Simulation summary

Calculations on Fe on Al's site in alpha-Al2O3 (R-3c) (charge -1, spin 2, about C1 symmetry, nucleus: Al with 6 O at 1.86 to 1.99 Å, 3.44 Å from the atom with the most spin) with PBEsol on HSE06 geometries yield a ²⁷Al nuclear quadrupole coupling constant (NQCC) of -4.83 MHz and a net spin within the atom's Voronoi cell of 0.003 electrons.
Calculations on V_N in wurtzite AlN (charge -2, spin 1/2, about Cs symmetry, nucleus: Al with 4 N at 1.86 to 1.90 Å, 5.24 Å from the atom with the most spin, mean of 2 alike) with r2SCAN on HSE06 geometries yield a ²⁷Al nuclear quadrupole coupling constant (NQCC) of -3.11 MHz and a net spin within the atom's Voronoi cell of 0.011 electrons.